Within N12, SrRuTeO₆ [P3̄1c] is found to have a cell volume per atom of 14.0 Å^3/atom.
Within CHGNet 0.3.0 (machine-learned potential), Sc5Sb [Cmmm] is found to have a cell volume per atom of 23.5 Å^3/atom.